DFT results

Formula; Symmetry; Case; Theory; Result
GaSnSb; No. 164; uniaxial strain ε = -1.5% along [1-100]; DFT-PBEsol; atomic volume 30.7 Å³/atom
BaPbSe2; No. 194; -; SG4; lowest optical phonon frequency at Γ (imaginary shown as negative) 32.03 cm-1
AlBN2; No. 156; at 10 GPa; TPSS; calculated bandgap 4.18 eV
LaPd4Al3; No. 166; -; HISS; lowest optical phonon frequency at Γ (imaginary shown as negative) 77.13 cm-1